DFT results

Formula; System; Functional; Remark; pre-reaction coadsorption energy of both molecules, negative when bound [eV]; E_rxn, isolated reactants to isolated products [eV]; Energy of the adsorbed products relative to the separated reactants, before desorption [eV]; E_des(product) [eV]
amorphous SiO₂ surface bearing 4.1 OH per square nanometre; etch step (*O)3SiF + HF(g) + H2O(g) → (*O)2SiF2 + *OH + H2O(g) (HF breaking the Si-O back bond, with H2O as the proton's relay), at a site where one Si atom starts bonded to F at 1.58, O at 1.60, O at 1.61, O at 1.63 Å, 1.45 nm² cell; RPBE//r2SCAN+rVV10; "not checked against measurements; one patch of a glass that a learned potential made; one site of one small amorphous model; the reference surface relaxed to a lower form; the surface is metastable, as it has a lower form"; -0.43; -1.24; -1.49; 0.25